Simulation summary

- Co4Si in P-1: r²SCAN net magnetic moment 1.23 μB per atom
- Cs3KO6Te2 in P-3: HSE06 computed band gap 4.72 eV
- O9PtSr3Zr2 in P21/c: HSE06 computed band gap 4.05 eV
- Au6MgPd in Fm-3m: r²SCAN volume 17.1 Å³ per atom
- Bi6NiRh2 in P21/c, (100) slab, spin polarization neglected: r²SCAN work function 4.02 eV
- B3Hf2NaSn in P-6m2: r²SCAN density 8.44 g/cm³, energy above competing phases 78 meV/atom, cohesive energy 5.82 eV/atom, states at Fermi level 0.17 per eV per atom
- BaTh3RuS3 in P4/mmm, (001) surface: r²SCAN+rVV10 surface energy 0.53 J/m²
- Sc4Zr2Ti3Al19 in P4/mmm, (117) surface: r²SCAN+rVV10 surface energy 1.62 J/m²
- B12FHfN2Sc8 in R3m: r²SCAN (remark: the magnetic order is undecided) largest atomic moment 0.21 μB, magnetisation 0.04 T, size of the spin polarisation at Fermi level 8 %
- Ti4Nb2S9 in P-3m1: r²SCAN+rVV10 bulk modulus 56 GPa
- Ga2SSe3Tl2 in Aea2, elements: metals: r²SCAN energy of the cheapest swap of two unlike atoms 2.14 eV
- CaPd6Ag in P4/mmm: BEEF-vdW formation energy -0.27 eV per atom
- Er6PtI10 in P-1: r²SCAN+rVV10 (remark: 4f levels left out) computed band gap 0.90 eV
- GaIn4Pd4Rh in R3m: HSE06+D3 formation energy -0.74 eV per atom
- CaIrO3 in P21/c: r²SCAN shear modulus 69 GPa, Young's modulus 182 GPa
- CuH2S4 in C2/m, (100) surface: r²SCAN+rVV10 surface energy 0.23 J/m²
- ordered Ni4Ga0.5Al0.5 in Amm2: r²SCAN density 8.62 g/cm³, energy above competing phases 11 meV/atom, cohesive energy 4.64 eV/atom, states at Fermi level 0.63 per eV per atom
- Mo2O4Zn in C2/c, (100) slab, against: water: band alignment (HSE06, as a correction to r²SCAN+U) margin for making hydrogen at pH 7 by HSE06 1.74 eV, margin for making oxygen at pH 7 by HSE06 -1.08 eV, limiting margin for splitting neutral water by HSE06 -1.08 eV
- FeC in F-43m: r²SCAN+rVV10 formation energy 0.63 eV per atom
- BaLaRuGeO in P4/nmm: r²SCAN bulk modulus 73 GPa
- Be3Se4Zn in I-42m, (102) slab: r²SCAN+rVV10 surface energy 0.65 J/m²
- Ho2Rh12As7 in P-3, (02-21) surface: r²SCAN surface energy 1.45 J/m²
- Al2NiSc in Cmcm, (010) slab, sites: 1: RPA, on RPBE's structures adsorption energy of O in the RPA -2.70 eV
- Ga10Si2O19 in Cmc21, interstitial F: the study of a defect (r²SCAN, against HSE06's band edges, with one trapped carrier's self-interaction removed) defect's formation energy in mid-gap, under the growth that favours it 0.55 eV, mid-gap cost of interstitial F from its element -2.19 eV
- CuTaS3 in Pnma: r²SCAN density 5.68 g/cm³, energy above competing phases -42 meV/atom, cohesive energy 5.06 eV/atom
- B4MoOs in Pmm2: r²SCAN formation energy -0.32 eV per atom
- AlScTe in P4/nmm: r²SCAN+rVV10 formation energy -0.72 eV per atom
- Co2MoZn in Fm-3m: r²SCAN formation energy 0.04 eV per atom
- Ga4InO15Sc3TiZn in C2: r²SCAN static dielectric constant 22.6
- C19Ca4V9 in Cmmm: r²SCAN (remark: the magnetic order is undecided) net magnetic moment 0.05 μB per atom
- BiLi3 in Pm-3m: HSE06 computed least direct gap 2.27 eV, computed band gap with spin-orbit coupling 1.55 eV, density 2.44 g/cm³, energy above competing phases 275 meV/atom [lab value: BiLi3 (Fm-3m): band gap = 0.7 eV (thermal gap), density = 5.06 g/cm³]
- Ac3SbP2 in Immm, (001) surface: r²SCAN+rVV10 work function 3.57 eV